We ran HSE06 with spin–orbit coupling on Al0.3125Ga0.6875As0.125P0.875/AlP on GaP(001) and found that its Ec(AlP) - Ec(Al0.3125Ga0.6875As0.125P0.875) is -0.423 eV, its Ev(Al0.3125Ga0.6875As0.125P0.875) - Ev(AlP) is 0.528 eV, its theoretical band gap Eg of Al0.3125Ga0.6875As0.125P0.875 is 2.10 eV and its theoretical band gap Eg of AlP is 2.20 eV.

When Fm-3m ErSb(100) on Pnma MoO3(100) is calculated with r²SCAN+rVV10 with HSE06 band edges (remark: this method failed a lab check: a barrier's change between two metals on one substrate; 4f levels left out), the barrier height ΦBn is 0.276 eV and the barrier height ΦBp is 2.93 eV.

When ordered In0.5Ga0.5AlO3 in C2/c is calculated with DFT-r2SCAN, the ΔHf is -2.54 eV per atom.

When tetragonal CdZnTe2(100) [zincblende (110)] covered by cubic Ni(111) is calculated with r²SCAN+rVV10, the d_min (film–substrate) is 2.38 Å and the interfacial dipole shift is 0.611 eV.